DFT results

Crystal & Space group & Case & Theory & Remark & Result \\
\hline
Hf2GeSiO8 & Pmmm & - & GGA-PBE & - & hole effective mass (harmonic mean over directions) 2.157 m₀ \\
monoclinic AsAl$_2$BN$_4$ & Cm & - & GGA-PBEsol & - & hole effective mass (harmonic mean over directions) 0.982 m₀ \\
rhombohedral ordered AlSe$_{0.5}$S$_{0.5}$ & R3m & under 1.5 GPa & r2SCAN+rVV10 & - & hole effective mass (harmonic mean over directions) 0.498 m₀ \\
rhombohedral CdInAlO$_4$ & R3m & - & GGA-PBEsol & - & hole effective mass (harmonic mean over directions) 2.452 m₀ \\
tetragonal ordered BaZr$_{0.5}$Ti$_{0.5}$O$_3$ & P4/mmm & ε_[110] = -1.5%, uniaxial & GGA-PBEsol & doubtful & hole effective mass (harmonic mean over directions) 1.243 m₀ \\
Bi$_2$InSbSe$_6$ & - & 2D slab & r²SCAN & - & hole effective mass (harmonic mean over directions) 0.685 m₀ \\
hexagonal Mg$_5$ZnO$_6$ & P$\bar{6}$m2 & - & GGA-PBE & - & hole effective mass (harmonic mean over directions) 2.533 m₀ \\
AlInGa2O6 & P-3m1 & -1% biaxial strain in the (0001) plane & GLLB-SC & doubtful & hole effective mass (harmonic mean over directions) 1.972 m₀ \\
cubic Li$_3$Sb & - & (111) plane strained biaxially by -2.4% & GGA-PBE & - & hole effective mass (harmonic mean over directions) 0.286 m₀; strain energy 7.001 meV/atom; mean in-plane normal stress in the tension-positive convention -2.621 GPa \\
hexagonal Rb$_5$AuSe$_3$ & P$\bar{6}$2m & - & revPBE+D3(BJ) & doubtful & hole effective mass (harmonic mean over directions) 2.726 m₀ \\
monoclinic ZrO2 & P21/c & +1.5% biaxial strain in the (001) plane & BLYP & doubtful & hole effective mass (harmonic mean over directions) 2.529 m₀ \\
tetragonal YNbO$_4$ & P$\bar{4}$m2 & - & GGA-PBE & - & hole effective mass (harmonic mean over directions) 1.387 m₀ \\
trigonal ordered Cd$_{0.5}$Zn$_{0.5}$Te & P3m1 & (0001) plane strained biaxially by +0.75% & GGA-PBE & - & hole effective mass (harmonic mean over directions) 0.168 m₀; strain energy 0.666 meV/atom; mean in-plane normal stress in the tension-positive convention 0.537 GPa \\
MgZnO2 & R-3m & +0.75% biaxial strain in the (0001) plane & GGA-PBEsol & - & hole effective mass (harmonic mean over directions) 1.181 m₀ \\
trigonal InBN$_2$ & P3m1 & - & revPBE & - & hole effective mass (harmonic mean over directions) 0.330 m₀ \\
orthorhombic BaPbZr$_2$O$_6$ & Pmm2 & - & GGA-PBEsol & doubtful & hole effective mass (harmonic mean over directions) 1.696 m₀ \\
cubic perovskite KGeI$_3$ & - & - & GGA-PBEsol & doubtful: the gap is so narrow that the bands may be inverted & hole effective mass (harmonic mean over directions) 0.021 m₀ \\
rhombohedral ordered Ga$_{1.5}$Al$_{0.5}$O$_3$ & R3 & - & LDA & - & hole effective mass (harmonic mean over directions) 1.502 m₀ \\
tetragonal GaAl$_2$As$_3$ & I$\bar{4}$m2 & - & TASK & - & hole effective mass (harmonic mean over directions) 0.252 m₀ \\
GeO$_{7}$Si$_{2}$Zn & C2, #5 & - & LDA & - & hole effective mass (harmonic mean over directions) 2.019 m₀ \\
trigonal ordered ZnSe$_{0.5}$Te$_{0.5}$ & P3m1 & - & r2SCAN+rVV10 & - & hole effective mass (harmonic mean over directions) 0.275 m₀; Voigt–Reuss–Hill shear modulus 26.34 GPa; modulus of elasticity (Hill average) 68.68 GPa; elastic modulus C$_{11}$ 95.33 GPa; elastic modulus C$_{12}$ 43.49 GPa \\
cubic LiBaLuTeO$_6$ & F$\bar{4}$3m & - & LDA+U & - & hole effective mass (harmonic mean over directions) 1.002 m₀ \\
YCl3 & P63/m & at 2 GPa & rSCAN & doubtful & hole effective mass (harmonic mean over directions) 2.036 m₀ \\
trigonal Ba$_3$Si$_6$N$_2$O$_{12}$ & P$\bar{3}$ & ε_[1$\bar{1}$00] = -2%, uniaxial & r²SCAN & doubtful & hole effective mass (harmonic mean over directions) 1.935 m₀ \\